* WRu2Zn (Fm-3m), neutral W vacancy, 32-atom cell, from the pure elements: DFT (PBEsol) formation energy E_f 3.8 eV
* Pt3SSe2Te3 (Cm, #8): rVV10 mean atomic volume 23 A^3/atom